Ni3CdZn2 [P4/mmm] was studied in DFT-PBEsol, where its electron-phonon-coupling-weighted log-average phonon energy equals 13.8 meV and its electron–phonon coupling constant times mean square phonon energy equals 40 meV².
NaTlAg2Cl4 [Pmmm, #47] was studied in DFT-r2SCAN, where its average volume per atom equals 24.3 Å3/atom.
LiSr2Mg7P2 [P4/nmm] was studied in r2SCAN, for the best-conducting or the mean polarisation, where its lowest plasmon energy (best-conducting or mean polarization) equals 12.68 eV.
Within a calculation of effective masses (r2SCAN on HSE06's structure, without spin-orbit coupling), Ba3SeS2 [P-3m1, #164] is found to have a smallest principal effective mass of holes of 1.09 mₑ, a hole effective mass in the heaviest direction of 1.22 mₑ, a VB1–VB2 splitting at the VBM of 0.00 eV, a min[E_CB2(k) − E_CB1(k)] for k near the CBM (r2SCAN) of 1.38 eV, a minimum splitting between the top two valence bands near the VBM of 0.00 eV and an absolute CBM offset between spin channels of 0.00 eV.